| Compound | Space group | Functional | Result |
|---|---|---|---|
| tetragonal Co₄Pt₄Ge | I4/mmm | SevenNet-0 (machine-learned potential) | min. optical phonon freq. at Γ (imag. as negative) 55.41 cm⁻¹ |
| monoclinic TlPdSe | C2/m | PBEsol+DMFT | largest long-lived d-shell local moment in the paramagnetic state 0.000 μB; largest instantaneous d-shell moment m_inst 0.846 μB; quasiparticle mass enhancement 1/Z 1.008 |